DFT results

## Sr2Zn4Ga3Sn in P-4m2, no. 115, (110) biaxial strain, ε = +1.2%
r²SCAN results
lattice constant a: 4.403 Å
lattice constant c: 11.08 Å
density: 5.913 g/cm³
mean distance to the nearest neighbour: 2.746 Å
shortest distance from Sr to its first shell of neighbours: 3.329 Å
longest distance from Sr to its first shell of neighbours: 3.633 Å

## Au8Ag3 in C2/m, no. 12
PET-OMat-S (machine-learned potential) results
shear modulus (Hill average): 19.16 GPa
Young's modulus (Hill average): 54.64 GPa
Poisson's ratio (Hill average): 0.426
longitudinal speed of sound in a polycrystal: 3.041 km/s
transverse speed of sound in a polycrystal: 1.094 km/s
elastic Debye temperature: 141.4 K